Ti4Fe2O (space group Fd-3m) by DFT (r2SCAN) -> magnetic polarization J 0.18 T, spin polarisation P(E<sub>F</sub>) -6 %